Computed values

orthorhombic Ti2NbSn in Cmcm, No. 63 by DFT-PBEsol -> E_form -0.4 eV atom⁻¹
tetragonal Ti5ZnGe2 in I4/mmm, No. 139 by DFT-r2SCAN -> calculated density 5.891 g/cm3, ⟨dNN⟩ 2.782 Å, a-axis length 3.977 Å, cell parameter along the c axis 16.04 Å, average nearest-neighbor distance at the 12-coordinate Ge site 2.795 Å